Compound  Case  Functional  Remark  C 1s core ionization energy (relative to the vacuum level of the surface with no adsorbate, calibrated using one experimental peak) [eV]
dried a-SiO2 with strained, exposed Si atoms and 1.4 free OH groups per nm²  C atom (in C4H8O; bonded to 3 H and C) of reacted butanal (inserted into a surface Si-O bond), coverage 0.69 per nm²  HSE06 ΔSCF on r2SCAN+rVV10 geometries  its lab check passed, but had no case like this; one small patch, and a learned potential made the glass; the surface is metastable, as it has a lower form; other products may be lower  290.27